Computed values

## amorphous indium zinc oxide with an atomic In:Zn ratio of 1:1, In atom (neighbours O at 2.08, 2.12, 2.12, 2.13 and 2.25 Å; nearest metal In at 3.20 Å; 4.37 Å from the defect) at an O vacancy (charge +1; the missing O was bonded to 3 In; nearest metals In at 2.2 Å, In at 2.2 Å, In at 2.4 Å, Zn at 3.2 Å and Zn at 3.4 Å)
DFT (r2SCAN) results
remark: not checked against measurements; a learned potential made the glass; it may ionize in a larger cell; this method's Ga and In couplings were 30 to 70% too small in two measured radicals; the isotropic part lacks core polarization; this form is never the stable one in HSE06
¹¹⁵In isotropic hyperfine coupling constant: 100 MHz
principal ¹¹⁵In hyperfine coupling constant of least magnitude: 96.0 MHz
principal hyperfine parameter Aii of ¹¹⁵In (second largest in magnitude): 97.0 MHz
¹¹⁵In hyperfine interaction along the principal axis of strongest coupling: 105 MHz

## amorphous indium zinc oxide with an atomic In:Zn ratio of 1:3, In atom (neighbours O at 2.07, 2.10, 2.21, 2.21 and 2.27 Å; nearest metal Zn at 3.37 Å; 4.42 Å from the defect) at an O vacancy (charge +1; the missing O was bonded to 2 In and 2 Zn; nearest metals In at 1.8 Å, In at 2.3 Å, Zn at 2.5 Å, Zn at 2.9 Å and Zn at 2.9 Å)
HSE06 on r2SCAN geometries results
remark: not checked against measurements; a learned potential made the glass; it may ionize in a larger cell; this method's Ga and In couplings were 30 to 70% too small in two measured radicals; the isotropic part lacks core polarization; this form is never the stable one in HSE06
¹¹⁵In isotropic hyperfine coupling constant: 72.2 MHz
principal ¹¹⁵In hyperfine coupling constant of least magnitude: 71.5 MHz
principal hyperfine parameter Aii of ¹¹⁵In (second largest in magnitude): 71.8 MHz
¹¹⁵In hyperfine interaction along the principal axis of strongest coupling: 73.1 MHz

## amorphous In-Ga-Zn oxide (In:Ga:Zn = 1:4:1), In atom (neighbours O at 2.04, 2.11, 2.15, 2.18 and 2.22 Å; nearest metal Ga at 2.94 Å; 4.61 Å from the defect) at an O vacancy (charge +1; the missing O was bonded to 1 In and 2 Ga; nearest metals Ga at 1.7 Å, In at 2.2 Å, Ga at 2.7 Å, In at 3.4 Å and Ga at 3.4 Å)
LAK on r2SCAN geometries results
remark: not checked against measurements; a learned potential made the glass; the isotropic part lacks core polarization; this form is never the stable one in HSE06
¹¹⁵In isotropic hyperfine coupling constant: 196 MHz
principal ¹¹⁵In hyperfine coupling constant of least magnitude: 189 MHz
principal hyperfine parameter Aii of ¹¹⁵In (second largest in magnitude): 190 MHz
¹¹⁵In hyperfine interaction along the principal axis of strongest coupling: 208 MHz

## amorphous InGaZnO4, In atom (neighbours O at 2.12, 2.15, 2.16, 2.20 and 2.28 Å; nearest metal Ga at 3.19 Å; 2.05 Å from the defect) at an O vacancy (charge +1; the missing O was bonded to 3 In; nearest metals In at 1.9 Å, In at 2.0 Å, In at 2.2 Å, Zn at 3.1 Å and In at 3.2 Å)
HSE06 on r2SCAN geometries results
remark: not checked against measurements; a learned potential made the glass; it may ionize in a larger cell; this method's Ga and In couplings were 30 to 70% too small in two measured radicals; the isotropic part lacks core polarization; this form is never the stable one in HSE06
¹¹⁵In isotropic hyperfine coupling constant: 351 MHz
principal ¹¹⁵In hyperfine coupling constant of least magnitude: 335 MHz
principal hyperfine parameter Aii of ¹¹⁵In (second largest in magnitude): 337 MHz
¹¹⁵In hyperfine interaction along the principal axis of strongest coupling: 382 MHz

## amorphous indium zinc oxide with an atomic In:Zn ratio of 1:2, In atom (neighbours O at 2.05, 2.12, 2.14, 2.27 and 2.49 Å; nearest metal In at 3.16 Å; 4.11 Å from the defect) at interstitial H (charge 0; as H on metal; nearest metals Zn at 1.7 Å, Zn at 1.8 Å, In at 2.3 Å, In at 2.7 Å and Zn at 3.5 Å)
HSE06 on r2SCAN geometries results
remark: a learned potential made the glass; this method's Ga and In couplings were 30 to 70% too small in two measured radicals; the isotropic part lacks core polarization; this form is never the stable one in HSE06
¹¹⁵In isotropic hyperfine coupling constant: 29.8 MHz
principal ¹¹⁵In hyperfine coupling constant of least magnitude: 27.4 MHz
principal hyperfine parameter Aii of ¹¹⁵In (second largest in magnitude): 27.6 MHz
¹¹⁵In hyperfine interaction along the principal axis of strongest coupling: 34.3 MHz

## amorphous In-Ga-Zn oxide (In:Ga:Zn = 10:1:1), In atom (neighbours O at 2.04, 2.06, 2.07 and 2.08 Å; nearest metal Ga at 2.93 Å; 2.25 Å from the defect) at an O vacancy (charge +1; the missing O was bonded to 3 In; nearest metals In at 2.0 Å, In at 2.2 Å, In at 2.3 Å, In at 3.1 Å and In at 3.6 Å)
HSE06 on r2SCAN geometries results
remark: not checked against measurements; a learned potential made the glass; it may ionize in a larger cell; this method's Ga and In couplings were 30 to 70% too small in two measured radicals; the isotropic part lacks core polarization; this form is never the stable one in HSE06
¹¹⁵In isotropic hyperfine coupling constant: 379 MHz
principal ¹¹⁵In hyperfine coupling constant of least magnitude: 357 MHz
principal hyperfine parameter Aii of ¹¹⁵In (second largest in magnitude): 361 MHz
¹¹⁵In hyperfine interaction along the principal axis of strongest coupling: 419 MHz

## In-Ga-Zn oxide (amorphous, 1:2:1 metal atomic ratio), In atom (neighbours O at 2.08, 2.15, 2.19, 2.23, 2.30 and 2.32 Å; nearest metal Ga at 3.17 Å; 4.19 Å from the defect) at an O vacancy (charge +1; the missing O was bonded to 1 In and 2 Zn; nearest metals Zn at 1.8 Å, In at 1.8 Å, Zn at 1.9 Å, Ga at 3.5 Å and Ga at 3.7 Å)
DFT (r2SCAN) results
remark: not checked against measurements; a learned potential made the glass; this method's Ga and In couplings were 30 to 70% too small in two measured radicals; the isotropic part lacks core polarization; this form is never the stable one in HSE06
¹¹⁵In isotropic hyperfine coupling constant: 148 MHz
principal ¹¹⁵In hyperfine coupling constant of least magnitude: 144 MHz
principal hyperfine parameter Aii of ¹¹⁵In (second largest in magnitude): 145 MHz
¹¹⁵In hyperfine interaction along the principal axis of strongest coupling: 156 MHz

## In-Ga-Zn oxide (amorphous, 2:1:3 metal atomic ratio), In atom (neighbours O at 2.17, 2.18, 2.20, 2.20, 2.20 and 2.26 Å; nearest metal Zn at 3.16 Å; 5.67 Å from the defect) at an O vacancy holding one H (charge 0; as H on metal; the missing O was bonded to 2 In and 1 Zn; nearest metals Zn at 1.8 Å, In at 2.1 Å, In at 2.3 Å, In at 3.4 Å and Zn at 3.4 Å)
HSE06 on r2SCAN geometries results
remark: not checked against measurements; a learned potential made the glass; it may ionize in a larger cell; this method's Ga and In couplings were 30 to 70% too small in two measured radicals; the isotropic part lacks core polarization; this form is never the stable one in HSE06
¹¹⁵In isotropic hyperfine coupling constant: 87.0 MHz
principal ¹¹⁵In hyperfine coupling constant of least magnitude: 84.0 MHz
principal hyperfine parameter Aii of ¹¹⁵In (second largest in magnitude): 84.0 MHz
¹¹⁵In hyperfine interaction along the principal axis of strongest coupling: 92.0 MHz

## amorphous indium gallium oxide with an atomic In:Ga ratio of 2:1, In atom (neighbours O at 2.09, 2.09, 2.13, 2.20, 2.37 and 2.38 Å; nearest metal Ga at 3.25 Å; 2.84 Å from the defect) at interstitial H (charge 0; as H on metal; nearest metals In at 2.1 Å, Ga at 2.7 Å, In at 2.8 Å, In at 3.2 Å and Ga at 3.2 Å)
DFT (r2SCAN) results
remark: a learned potential made the glass; the structure isn't a minimum in HSE06; this method's Ga and In couplings were 30 to 70% too small in two measured radicals; the isotropic part lacks core polarization; this form is never the stable one in HSE06
¹¹⁵In isotropic hyperfine coupling constant: -50.2 MHz
principal ¹¹⁵In hyperfine coupling constant of least magnitude: -45.0 MHz
principal hyperfine parameter Aii of ¹¹⁵In (second largest in magnitude): -52.3 MHz
¹¹⁵In hyperfine interaction along the principal axis of strongest coupling: -53.4 MHz

## In-Ga-Zn oxide (amorphous, 5:1:6 metal atomic ratio), In atom (neighbours O at 2.09, 2.10, 2.12, 2.15 and 2.28 Å; nearest metal Zn at 3.01 Å; 4.16 Å from the defect) at interstitial H (charge 0; as H on metal; nearest metals Zn at 1.8 Å, Zn at 1.9 Å, In at 2.1 Å, Zn at 2.1 Å and In at 3.2 Å)
LAK on r2SCAN geometries results
remark: a learned potential made the glass; the structure isn't a minimum in HSE06; the isotropic part lacks core polarization; this form is never the stable one in HSE06
¹¹⁵In isotropic hyperfine coupling constant: -50.5 MHz
principal ¹¹⁵In hyperfine coupling constant of least magnitude: -42.7 MHz
principal hyperfine parameter Aii of ¹¹⁵In (second largest in magnitude): -53.4 MHz
¹¹⁵In hyperfine interaction along the principal axis of strongest coupling: -55.3 MHz

## In-Ga-Zn oxide (amorphous, 2:3:1 metal atomic ratio), In atom (neighbours O at 2.10, 2.11, 2.15, 2.25, 2.29 and 2.63 Å; nearest metal Ga at 3.12 Å; 4.17 Å from the defect) at an O vacancy (charge +1; the missing O was bonded to 2 In and 1 Ga; nearest metals In at 1.7 Å, Ga at 1.8 Å, In at 2.5 Å, Ga at 2.9 Å and Zn at 3.0 Å)
DFT (r2SCAN) results
remark: not checked against measurements; a learned potential made the glass; this method's Ga and In couplings were 30 to 70% too small in two measured radicals; the isotropic part lacks core polarization; this form is never the stable one in HSE06
¹¹⁵In isotropic hyperfine coupling constant: 82.7 MHz
principal ¹¹⁵In hyperfine coupling constant of least magnitude: 78.0 MHz
principal hyperfine parameter Aii of ¹¹⁵In (second largest in magnitude): 79.2 MHz
¹¹⁵In hyperfine interaction along the principal axis of strongest coupling: 91.0 MHz

## amorphous In-Ga oxide (In:Ga = 1:5), In atom (neighbours O at 2.09, 2.12, 2.17 and 2.44 Å; nearest metal Ga at 2.96 Å; 4.09 Å from the defect) with the most spin in its sphere at an O vacancy holding one H (charge 0; as H on metal; the missing O was bonded to 3 Ga; nearest metals Ga at 1.8 Å, Ga at 1.9 Å, Ga at 2.2 Å, Ga at 3.3 Å and In at 3.9 Å)
LAK on r2SCAN geometries results
remark: not checked against measurements; a learned potential made the glass; the structure isn't a minimum in HSE06; the isotropic part lacks core polarization; this form is never the stable one in HSE06
¹¹⁵In isotropic hyperfine coupling constant: 5562 MHz
principal ¹¹⁵In hyperfine coupling constant of least magnitude: 5467 MHz
principal hyperfine parameter Aii of ¹¹⁵In (second largest in magnitude): 5473 MHz
¹¹⁵In hyperfine interaction along the principal axis of strongest coupling: 5746 MHz